Calculated properties

MgAg2Al (space group Fm-3m), (110) surface, 9.2 Å film by PET-OMAD-S (machine-learned potential) → specific surface energy 0.9 J m⁻²
(010)-oriented monoclinic ordered TiSi0.5Ge0.5 surface (space group C2/m), thickness t = 3.6 Å by DFT (PBE) (remark: doubtful: it includes the strain energy of another functional's geometry) → specific surface energy 1.4 J m⁻²
(111)-oriented L12 Fe3Ge surface, thickness t = 6.2 Å by DFT (PBEsol) → specific surface energy 1.8 J m⁻²
(11-20)-oriented alpha-LiAlO2 surface, thickness t = 8.5 Å by rigid-ion Morse (force field) → specific surface energy 2.6 J m⁻²
(110)-oriented body-centered cubic Mo surface, thickness t = 6.7 Å by DFT (PBEsol) (remark: doubtful: it includes the strain energy of another functional's geometry) → specific surface energy 3.2 J m⁻² [experiment: Mo (bcc, Im-3m): mean surface energy = 2.2 J/m²]
(0001)-oriented ilmenite-type LiNbO3 surface (space group R-3), thickness t = 4.7 Å by DFT (PBE) (remark: doubtful: it includes the strain energy of another functional's geometry) → specific surface energy 0.3 J m⁻²
(001)-oriented monoclinic YNbO4 surface (space group P2/c), thickness t = 10.5 Å by DFT (LDA) (remark: doubtful: it includes the strain energy of another functional's geometry) → specific surface energy 1.4 J m⁻²
(101)-oriented tetragonal BaCu2As2 surface (space group I4/mmm), thickness t = 3.9 Å by optB88-vdW (remark: doubtful: it includes the strain energy of another functional's geometry) → specific surface energy 0.8 J m⁻²
W2MoSi6 (space group C222), (001) surface, 13.3 Å film by SevenNet-l3i5 (machine-learned potential) → specific surface energy 1.4 J m⁻²
CoNi2Si6 (space group P-3m1), (10-10) surface, 9.8 Å film by DFT (PBEsol) → specific surface energy 1.8 J m⁻²
(110)-oriented tetragonal ordered Cd0.5Zn0.5Te surface (space group I-42d), thickness t = 8.9 Å by PW91 (remark: doubtful: it includes the strain energy of another functional's geometry) → specific surface energy 0.2 J m⁻²
(110)-oriented tetragonal LaB5P surface (space group P4mm), thickness t = 11.9 Å by revPBE (remark: doubtful: it includes the strain energy of another functional's geometry) → specific surface energy 0.6 J m⁻²